| crystal | theory | elastic stiffness constant C33 [GPa] | elastic stiffness constant C44 [GPa] | elastic stiffness constant C66 [GPa] | expt. |
|---|---|---|---|---|---|
| BGO (bismuth germanate) | GGA-PBEsol | 117 | 41.4 | 41.4 | C44 43.6 GPa (single crystal, 298 K) |
| CsCl-type thallium(I) bromide | optB86b-vdW | 42.4 | 10.4 | 10.4 | C44 7.56 GPa (cubic, single crystal, 293 K) |